Simulation summary

Al₃IrTi₂ (P6₃/mmc), Ru_Ir center, on 1 of 6 sublattice sites / HSE / energy of substitution 1.04 eV
rocksalt ScP, Se_P center, on 1 of 27 sublattice sites / r2SCAN+SOC (remark: doubtful: it includes the strain energy of another functional's geometry) / energy of substitution -1.06 eV